First-principles data

We ran OFR2 on InGaSbAs (P4/nmm) (remark: doubtful) and found that its density of states within about 0.4 eV of the Fermi level is 0.375 states/eV per atom.

When ZrCuSn (P-6m2) is calculated with PET-OMat-S (machine-learned potential), the lowest optical phonon at the zone centre (negative if imaginary) is 83.25 cm⁻¹.

When VAu (P4/nmm, No. 129) is calculated with AM05, the net moment is 0.24 μB/atom.

We ran DFT-HSE06 on La2Au (P-3m1, No. 164) and found that its lowest optical phonon at the zone centre (negative if imaginary) is 48.59 cm⁻¹.

When LaScPt2Zn (I-4m2, No. 119) ((001) in-plane biaxial strain of +3%, no out-of-plane cell relaxation) is calculated with DFT-PBEsol, the lowest optical phonon at the zone centre (negative if imaginary) is 61.89 cm⁻¹.

We ran DFT-r2SCAN on In7As2Sb5 (R3m, No. 160) (+0.75% axial strain in the [11-20] direction) (remark: without LO-TO splitting) and found that its top optical phonon is 208 cm-1.

When Ti2TaMoNb2C6 (C2, No. 5) (-0.5% biaxial strain parallel to (001)) is calculated with DFT-r2SCAN, the lowest optical phonon at the zone centre (negative if imaginary) is 81.47 cm⁻¹.

When CdBe3SeTe3 (Amm2, No. 38) is calculated with DFT-r2SCAN, the density is 5.168 g/cm³, the mean distance to the nearest neighbour is 2.398 Å, the lattice constant a is 4.070 Å, the lattice constant b is 8.149 Å, the lattice constant c is 11.65 Å and the mean distance from the Be site to its 4 nearest neighbours is 2.449 Å.

When LaYO4 (P1, No. 1) (+3% biaxial strain parallel to (010)) is calculated with DFT-PBEsol, the lowest optical phonon at the zone centre (negative if imaginary) is 110.1 cm⁻¹, the mean electronic relative permittivity is 4.314 and the long-wavelength refractive index (mean over directions) is 2.077.

We ran r2SCAN+D3(BJ) on In6Te3Se2S (P1, No. 1) and found that its density is 5.883 g/cm³, its mean distance to the nearest neighbour is 2.698 Å, its lattice constant a is 6.590 Å, its lattice constant b is 6.715 Å, its lattice constant c is 8.648 Å and its mean distance from Se to its 3 nearest neighbours is 2.706 Å.

When MoW2RuCN (Imm2) is calculated with DFT-HSE06, the volume is 11.9 Å³/atom.

We ran DFT-r2SCAN on AgZnAsO4 (I-4) (+1.5% biaxial strain in the (001) plane, other dimensions held) (remark: doubtful: two programs disagree under PBEsol) and found that its shortest distance from As to its first shell of neighbours is 1.697 Å and its longest distance from As to its first shell of neighbours is 1.697 Å.

When La2CuAuZn4Ge2 (Amm2) is calculated with r2SCAN+D3(BJ), the density of states within about 0.4 eV of the Fermi level is 0.372 states/eV per atom.

When CaFe2Si2 (I4/mmm, No. 139) (+2% axial strain in the [100] direction) is calculated with DFT-r2SCAN, the volume is 15.7 Å³/atom.

When RbMgH2F (P4/mmm, No. 123) (+1.5% axial strain in the [110] direction) is calculated with DFT-PBEsol, the lowest optical phonon at the zone centre (negative if imaginary) is 148.6 cm⁻¹, the mean electronic relative permittivity is 3.118 and the long-wavelength refractive index (mean over directions) is 1.766.

We ran DFT-r2SCAN on ordered In0.5Al0.5Zr3 (P4/mmm, No. 123) and found that its volume is 21.6 Å³/atom.

We ran DFT-PBEsol on TiAgAl2 (P4mm) and found that its lowest optical phonon at the zone centre (negative if imaginary) is 115.4 cm⁻¹.

We ran WC on Sc2HfIn3 (P4/mmm, No. 123) and found that its volume is 21.4 Å³/atom.

We ran TM on ordered Mg0.75Zn0.25S0.25Te0.75 (R3m, No. 160) and found that its calculated smallest direct gap is 1.818 eV.

We ran DFT-PBEsol on Na2YAgI5Br (P1, No. 1) and found that its energy of formation is -1.32 eV/atom.

We ran r2SCAN+D3(BJ) on Sr2OPo (P4/nmm, No. 129) and found that its mean electron mass is 0.34 m_e.

When ordered Ba0.5Ca0.5N6 (Pm, No. 6) is calculated with DFT-r2SCAN, the mean electron mass is 1.93 m_e.

We ran HISS on NiAuAg2 (R3m, No. 160) and found that its calculated band gap is 0.00 eV.

When Rb2PbCd2Se4 (C2/m, No. 12) (+3% axial strain in the [010] direction) is calculated with r2SCAN+rVV10, the energy relative to the unstrained cell is 3.656 meV/atom and the uniaxial stress, positive in tension is 1.268 GPa.